First-principles data

[r2SCAN+D3(BJ)] monoclinic ZrNb₂Te₆ in C2/m: average interlayer spacing = 6.686 Å
[PET-OMat-S (machine-learned potential)] rhombohedral In₂O₃, substitutional Cu on the In site (CuIn), substitution level 1/12: substitutional energy = 3.71 eV
[HISS] monoclinic Cd₂SeTe in Cm, (010) face, 6.7 Å thick: computed direct gap E_g,dir = 2.741 eV
[r2SCAN meta-GGA] Ca2MgRh2 in P4/mbm, (100) surface, 13.9 Å film: mean nearest-neighbor separation = 2.720 Å, slab thickness between the outermost nuclei = 13.08 Å, shortest nearest-neighbor distance = 2.518 Å
[r2SCAN meta-GGA] orthorhombic AuAg₄Al in Cmmm, (010) face, 12.5 Å thick: surface energy γ = 1.10 J m⁻²
[HSE06+D3] monoclinic InAt₃ in C2/m, nanosheet, 2L: cleavage energy E_cl = 0.15 J m⁻²
[HSE06 hybrid DFT] tetragonal Pb₂FeTaO₆ in I4/m, (100) face, 8.4 Å thick (remark: not the ground state): magnetization M = 0.50 μB per atom
[r2SCAN meta-GGA] Ti5Zn2Al in I4/mmm, (100) surface, 4.0 Å film: computed bandgap energy = 0.00 eV
[DFT (PBEsol)] Nb₂TiSe₆, nanosheet: DOS within ~0.4 eV of E_F = 0.527 states/eV per atom
[SG4] monoclinic Sc₃In₂Te₆ in C2/m, (110) face, 17.8 Å thick: computed bandgap energy = 0.00 eV
[r2SCAN meta-GGA] MgVRu2 in P4/mmm, neutral V vacancy, 32-atom cell, from the pure elements: formation energy E_f = 4.54 eV
[r2SCAN meta-GGA] orthorhombic Cu₂SiSSe₂ in Cmc2₁, (100) face, 17.0 Å thick: surface energy γ = 0.17 J m⁻²